Calculated properties

SevenNet-l3i5 (machine-learned potential) gives Pt$_{3}$RhCoLa [Imma] (remark: not the ground state) an E$_{f}$ of -0.6 eV per atom.
GGA-PBEsol gives Al$_{2}$In$_{3}$P$_{4}$Sb [R3m] an E$_{f}$ of -0.2 eV per atom.
DFT-LDA predicts that SbBTe [R-3m] (remark: doubtful: it includes the strain energy of another functional's geometry) has an E$_{f}$ of 0.5 eV per atom.
HSE06 hybrid DFT gives Bi$_{3}$Hg$_{4}$Cs [P4/mmm] (remark: doubtful: it includes the strain energy of another functional's geometry) an E$_{f}$ of -0.1 eV per atom.
r2SCAN meta-GGA gives Ag$_{2}$ScCaGe$_{2}$ [P-3m1] an E$_{f}$ of -0.5 eV per atom.
vdW-DF2 predicts that vanadium diselenide [P6$_{3}$mc] has an E$_{f}$ of -0.6 eV per atom.
r2SCAN meta-GGA gives Pb$_{3}$Mg$_{2}$S$_{4}$Se [Imm2] an E$_{f}$ of -0.9 eV per atom.
GGA-PBEsol gives Ti8MoWIr6 [I4/mmm] an E$_{f}$ of -0.7 eV per atom.
GGA-PBEsol gives IrBa [Cmcm] an E$_{f}$ of -0.1 eV per atom.
GGA-PBEsol predicts that Cd2HgSSe2 [P-3m1] has an E$_{f}$ of -0.3 eV per atom.
PET-OMat-S (machine-learned potential) predicts that NiVHf$_{2}$Si$_{4}$ [Pmm2] (remark: doubtful: it relaxed to a cell whose proportions differ from the given one's by over 8%) has an E$_{f}$ of -0.4 eV per atom.
GGA-PBEsol predicts that FeIr$_{2}$Nb [Cmcm] has an E$_{f}$ of -0.4 eV per atom.
TPSS predicts that WHfO$_{4}$ [I4$_{1}$md] (remark: doubtful: it includes the strain energy of another functional's geometry) has an E$_{f}$ of -2.6 eV per atom.
SevenNet-l3i5 (machine-learned potential) predicts that TmKSe$_{2}$ [R-3m] has an E$_{f}$ of -1.8 eV per atom.
vdW-DF3-opt1 predicts that Cs3Rb3Bi2 [P3m1] (remark: doubtful: it includes the strain energy of another functional's geometry) has an E$_{f}$ of -0.4 eV per atom.
AM05 gives Al$_{3}$Zn$_{3}$Ta$_{2}$ [Pmmm] (remark: doubtful: it includes the strain energy of another functional's geometry) an E$_{f}$ of -0.2 eV per atom.
r2SCAN meta-GGA predicts that ZrMnNi6 [P4/mmm] has an E$_{f}$ of -0.3 eV per atom.
SevenNet-l3i5 (machine-learned potential) predicts that Ta5Sb [P-62m] has an E$_{f}$ of 0.1 eV per atom.
MS0 gives Li3AcAs2 [P-3m1] an E$_{f}$ of -1.1 eV per atom.
DFT-LDA gives Ba$_{3}$GeO$_{5}$ [P-43m] (remark: doubtful: it includes the strain energy of another functional's geometry) an E$_{f}$ of -2.7 eV per atom.
rev-vdW-DF2 predicts that V2Mo2SeTe7 [P3m1] has an E$_{f}$ of -0.3 eV per atom.
SCAN+rVV10 gives ZnInAgSiTe$_{4}$ [I-4] an E$_{f}$ of 0.0 eV per atom.
GGA-PBEsol gives CdK$_{2}$Cl$_{2}$Br$_{2}$ [I4/mmm] an E$_{f}$ of -1.6 eV per atom.
GGA-PBEsol gives PtPd$_{2}$Y$_{3}$Li$_{3}$Si$_{3}$ [Cm] (Cm configuration) an E$_{f}$ of -0.8 eV per atom.
LAK gives HfFe4Cu [F-43m] (remark: doubtful: it includes the strain energy of another functional's geometry) an E$_{f}$ of 0.1 eV per atom.
GGA-PBEsol predicts that Al$_{2}$Ga$_{3}$InAs$_{2}$Sb$_{4}$ [P1] (P1-type order, 36% pairs of dissimilar atoms) has an E$_{f}$ of -0.2 eV per atom.
HSE06 hybrid DFT gives Nb$_{3}$ZrO$_{6}$ [R-3] an E$_{f}$ of -2.8 eV per atom.
HSE06 hybrid DFT gives AlW$_{2}$C [P6$_{3}$/mmc] an E$_{f}$ of 0.0 eV per atom.
SevenNet-l3i5 (machine-learned potential) gives Co2NiCu2Al5 [Cm] an E$_{f}$ of -0.5 eV per atom.
GGA-PBEsol predicts that InIr$_{2}$Y [P6$_{3}$/mmc] has an E$_{f}$ of -0.4 eV per atom.
rVV10 predicts that Ir$_{2}$Pd$_{3}$RuSi$_{3}$ [Amm2] (remark: doubtful: it includes the strain energy of another functional's geometry) has an E$_{f}$ of -0.4 eV per atom.
optB88-vdW predicts that Ni$_{2}$PdWGe$_{2}$ [P4mm] (remark: doubtful: it includes the strain energy of another functional's geometry) has an E$_{f}$ of -0.1 eV per atom.